Computed values

Si(111) surface with Cl termination, reaction H(g) + Cl* → HCl(g) (abstraction by a radical) at a surface Si atom, in-plane supercell area 1.15 nm² by rev-vdW-DF2//r²SCAN+rVV10 (remark: r2SCAN+rVV10 missed its lab check on barriers) → activation energy with respect to the adsorbed reactant 0.13 eV, energy of the transition state above the separated reactants 0.07 eV, barrier for the back reaction of the adsorbed products 0.84 eV, maximum uphill energy along the full pathway through desorption, from any state to any later one 0.26 eV
α-quartz SiO₂(0001) with a silanol number of 9.7 OH/nm² (all geminal), etch step (*O)2SiF2 + CF4(g) → (*O)SiF3 + *OCF3 (CF4 breaking the Si-O back bond), A_cell = 1.44 nm² by r²SCAN+rVV10 (remark: this method missed its lab check on barriers; a lower path may exist) → reaction barrier measured from the adsorbed initial state 4.18 eV, ΔE_TS vs. isolated reactants 3.97 eV, reverse barrier 2.32 eV, largest energy rise from any state to a later one on the reaction profile (overall barrier) 4.18 eV